First-principles data

bare Ru(0001), reacted HCl (split into Cl (on Ru) and H (on Ru)), coverage 0.99 per nm² / r2SCAN on r2SCAN+rVV10 geometries (remark: other products may be lower) / work function with the adsorbate: 4.99 eV